monoclinic Ge(TeO₃)₂ (P2₁/c, #14), neutral tellurium vacancy, Te-rich growth conditions | r2SCAN | ΔM_net: 0.0 Bohr magnetons
monoclinic Hg₂CdS₃ (Cc, #9), neutral cadmium vacancy, Cd-rich growth conditions | r2SCAN+rVV10 | ΔM_net: 0.0 Bohr magnetons